atomic N adsorbed on bare Ni(100), coverage 1.04 per nm² by vdW-DF2 → shortest bond from adsorbate N to surface Ni 1.88 Å